WC predicts that Nb₂Ru₆B [No. 225] has a density of states within about 0.2 eV of the Fermi level of 0.722 states/eV per atom.
r2SCAN meta-GGA predicts that MnPt2Cu6 [C2/m] (remark: not the ground state) has a density of states within about 0.2 eV of the Fermi level of 0.323 states/eV per atom, a spin polarisation near the Fermi level of -7.28 % and a largest spin moment on one atom of 3.982 μB.
GGA-PBEsol predicts that Ca₄Se₃ [No. 166] has a density of states within about 0.2 eV of the Fermi level of 0.222 states/eV per atom.
GGA-PBEsol gives SnSi₄C (100) [No. 44] (7.1 Å thick film) a density of states within about 0.2 eV of the Fermi level of 0.294 states/eV per atom.
r2SCAN+SOC gives YSc₂ZrSb₂ (100) [No. 107] (8.3 Å thick film) a density of states within about 0.2 eV of the Fermi level of 1.073 states/eV per atom.
r2SCAN meta-GGA gives Pt₈PdCu₂ (100) [No. 12] (13.4 Å thick film) a density of states within about 0.2 eV of the Fermi level of 1.271 states/eV per atom.
r2SCAN meta-GGA gives Ti₂WMoC₄ (010) [No. 12] (4.6 Å thick film) a density of states within about 0.2 eV of the Fermi level of 0.406 states/eV per atom.
GGA-PBEsol predicts that the (110) surface of WSTe [F-43m] (9.0 Å film) has a density of states within about 0.2 eV of the Fermi level of 0.527 states/eV per atom.
GGA-PBEsol predicts that SrCa₂Au (010) [No. 62] (9.9 Å thick film) has a density of states within about 0.2 eV of the Fermi level of 0.973 states/eV per atom.
r2SCAN+SOC predicts that La₃RhAg₂In₃ (10-10) [No. 189] (6.5 Å thick film) (remark: doubtful) has a density of states within about 0.2 eV of the Fermi level of 0.826 states/eV per atom.
GAM predicts that CoPt₂ (110) [No. 139] (9.6 Å thick film) has a density of states within about 0.2 eV of the Fermi level of 1.219 states/eV per atom, a spin polarisation near the Fermi level of -64.58 % and a largest spin moment on one atom of 2.209 μB.
r2SCAN+SOC predicts that VRu₃ (10-10) [No. 194] (9.3 Å thick film) has a density of states within about 0.2 eV of the Fermi level of 1.108 states/eV per atom.
rev-vdW-DF2 gives the (001) surface of AgCuAu2Sn2 [Immm] (13.5 Å film) (remark: doubtful) a density of states within about 0.2 eV of the Fermi level of 0.421 states/eV per atom.
vdW-DF3-opt2 gives HfV₂P (100) [No. 63] (8.3 Å thick film) a density of states within about 0.2 eV of the Fermi level of 0.867 states/eV per atom.
GGA-PBEsol predicts that Pr₂CuO₄ (100) [No. 139] (9.8 Å thick film) has a density of states within about 0.2 eV of the Fermi level of 1.776 states/eV per atom, a spin polarisation near the Fermi level of 97.92 % and a largest spin moment on one atom of 1.657 μB.
DFT-LDA gives a nanosheet of NbMo₂SSe₅ [No. 8] (2-layer slab) a density of states within about 0.2 eV of the Fermi level of 0.411 states/eV per atom.
r2SCAN meta-GGA gives a (001)-oriented film of Ta₂W₃ (≈8-Å-thick layer, film plane {100} in the underlying cubic frame, outermost W exchanged for Nb) a density of states within about 0.2 eV of the Fermi level of 1.082 states/eV per atom.
r2SCAN+rVV10 predicts that CoNi₂Au₃Sn₆ (100) [No. 12] (6.3 Å thick film) (remark: doubtful) has a density of states within about 0.2 eV of the Fermi level of 0.745 states/eV per atom.
r2SCAN+SOC predicts that Sc₅SeS₅ (010) [No. 2] (5.5 Å thick film) has a density of states within about 0.2 eV of the Fermi level of 0.380 states/eV per atom.
rev-vdW-DF2 predicts that NbW₃Mo (010) [No. 42] (4.5 Å thick film) has a density of states within about 0.2 eV of the Fermi level of 1.009 states/eV per atom.
HSE06 hybrid DFT gives Au₅Ag₂In₃ (001) [No. 15] (10.3 Å thick film) a density of states within about 0.2 eV of the Fermi level of 0.264 states/eV per atom.
HSE12s gives the (11-20) surface of Hf2TaC2N [P3m1] (6.4 Å film) a density of states within about 0.2 eV of the Fermi level of 0.358 states/eV per atom.
GGA-PBEsol predicts that Ca₃Ni₂Ga₃ (010) [No. 12] (10.2 Å thick film) (remark: doubtful) has a density of states within about 0.2 eV of the Fermi level of 0.526 states/eV per atom.
r2SCAN meta-GGA predicts that Mg₂YAg (110) [No. 216] (7.4 Å thick film) has a density of states within about 0.2 eV of the Fermi level of 0.783 states/eV per atom.